Relaxed structures from a DFT study of the gas-phase insertion SiHCl3 + GeH2 → GeH3SiCl3

They can include metastable forms and fragments. Learned potentials proposed many of the starting structures.

An intermediate (3 Cl, 1 Ge, 3 H and 1 Si atoms, singlet), relaxed in ωB97X-D3(BJ):
8
pbc="F F F"
Cl -1.245 -1.948 -0.005
Si -0.18 -0.246 0.423
H 0.96 -0.613 -1.023
Cl -1.446 0.902 1.561
Cl 1.295 -0.85 1.716
Ge 0.665 0.901 -1.559
H 0.825 1.295 0.017
H -0.873 0.558 -1.131
